Computed values

- B6N5P in R32, no. 155, pressure: 4 GPa: GFN1-xTB (tight binding) average electron effective mass 1.07 m_0
- WMo3Se4Te4 in Imm2, +1.5% biaxial strain in the (010) plane: rVV10 average electron effective mass 0.63 m_0
- sodium lanthanum titanate in P4/mmm, no. 123: DFT (PBE) average electron effective mass 0.61 m_0
- Zr3TiO6Se2 in Pm, at 3 GPa: DFT-LDA average electron effective mass 2.26 m_0
- Li2BaTa2O7 in I4/mmm, no. 139, uniaxial strain ε = +0.75% along [110]: r2SCAN meta-GGA average electron effective mass 0.45 m_0
- Ti2Si3C5 in R3m, no. 160: DFT (PBEsol) average electron effective mass 0.96 m_0
- LaScO3 in P3m1: LDA (VWN) average electron effective mass 1.03 m_0
- β-SrCN2 in R-3m: DFT (PBE) average electron effective mass 0.59 m_0
- MgZn7O8 in Pm, +1.6% biaxial strain in the (010) plane: DFT (PBE) average electron effective mass 0.17 m_0
- strontium lanthanum gallate in I4mm, no. 107, uniaxial strain ε = +1% along [110]: DFT (PBEsol) average electron effective mass 0.65 m_0
- CdMg2ZnS3Se in Cm, no. 8, (001) plane strained biaxially by -1.2%: DFT (PBEsol) average electron effective mass 0.19 m_0
- Li2TaNbO6 in C2, no. 5: DFT (PBEsol) (remark: doubtful) average electron effective mass 4.26 m_0
- In3GaSe2S2 in P3m1, no. 156, (0001) plane strained biaxially by -3%: PBE+D3(BJ) average electron effective mass 0.14 m_0
- W2Mo2Se5Te3 in P3m1, no. 156, +1.2% [11-20]/[1-100] shear strain: DFT-LDA (remark: doubtful: the gap is so narrow that the bands may be inverted) average electron effective mass 0.67 m_0
- Ba2CaWO6 in I4/m, -3% biaxial strain in the (110) plane: DFT-LDA (remark: doubtful) average electron effective mass 0.77 m_0
- ordered GeS0.125Se0.875 in Pm, no. 6: GLLB-SC average electron effective mass 0.26 m_0
- KMgSb in P4/nmm, no. 129, (110) plane strained biaxially by -3%: DFT (PBEsol) average electron effective mass 0.28 m_0
- CaCd2P2 in P-3m1, no. 164, pressure: 1.5 GPa: DFT (PBEsol) average electron effective mass 0.13 m_0
- ordered Sc0.5Ga0.5N in P3m1, no. 156: DFT (PBEsol) average electron effective mass 0.26 m_0
- ZrWO5 in Pm, no. 6, (001) plane strained biaxially by -1%: rev-vdW-DF2 average electron effective mass 0.77 m_0
- K2TaSbO6 in P4/mmm, no. 123, uniaxial strain ε = +1% along [110]: r2SCAN meta-GGA average electron effective mass 0.25 m_0
- CdZnPbGeO6 in R3, no. 146, using the CdZnSnGeO6 cell parameters: DFT (PBEsol) average electron effective mass 0.16 m_0
- HfZrTi2O8 in C222, no. 21: DFT (PBE) (remark: doubtful) average electron effective mass 0.75 m_0
- GeSi5 in Pmma, at 4.5 GPa: GFN1-xTB (tight binding) average electron effective mass 0.33 m_0